DFT results

At the LDA level, Zr<sub>3</sub>Cu<sub>4</sub>Si<sub>2</sub> in No. 189 shows an electronic DOS in a window of about ±0.4 eV centered on the Fermi energy of 0.401 states/eV per atom.
According to GGA-PBEsol, Pd<sub>4</sub>Pt<sub>2</sub>Ge<sub>3</sub> in No. 38 has an electronic DOS in a window of about ±0.4 eV centered on the Fermi energy of 0.238 states/eV per atom.
According to LDA, P-site As (AsP) in TiWCP in No. 160 (sublattice concentration 1/7) has an electronic DOS in a window of about ±0.4 eV centered on the Fermi energy of 0.497 states/eV per atom.
At the AM05 level, HgReO<sub>3</sub> in No. 221 shows an electronic DOS in a window of about ±0.4 eV centered on the Fermi energy of 0.529 states/eV per atom.
According to r²SCAN, V3B2 in P4/mbm has an electronic DOS in a window of about ±0.4 eV centered on the Fermi energy of 0.368 states/eV per atom.
At the GGA-PBEsol level, a neutral vacancy on the Zr sublattice (VZr) (site 1 of 3) in Zr<sub>5</sub>Al<sub>2</sub>C<sub>3</sub> in No. 166 (supercell of 30 atoms) shows an electronic DOS in a window of about ±0.4 eV centered on the Fermi energy of 0.433 states/eV per atom.
According to GGA-PBEsol, C-site N (NC) (next to 4 Ta and 2 Zr) in ZrTa<sub>4</sub>C<sub>5</sub> in No. 87 (sublattice concentration 1/15) has an electronic DOS in a window of about ±0.4 eV centered on the Fermi energy of 0.293 states/eV per atom.
According to WC, a neutral Ta vacancy in TaN in P-3m1 (36-atom cell) has an electronic DOS in a window of about ±0.4 eV centered on the Fermi energy of 0.307 states/eV per atom.